[HSE06+BSE] Sr2LaNbO6 (Fm-3m) (remark: doubtful): ground-state direct-exciton binding energy = 0.698 eV, optical gap (lowest bright exciton) = 4.053 eV, index of refraction at 589 nm (excitons included) = 2.203
[HSE06+BSE] Ca2LaNbO6 (R3), at 16 GPa (remark: doubtful): ground-state direct-exciton binding energy = 1.010 eV, optical gap (lowest bright exciton) = 4.649 eV, index of refraction at 589 nm (excitons included) = 2.183